Calculated properties

| compound | functional | remark | activation energy for migration of the Fe–vacancy pair on Cu sites [eV] |
|---|---|---|---|
| Fe diffusion in the fcc Cu matrix, away from grain boundaries | r²SCAN | this method missed its lab check | 0.79 |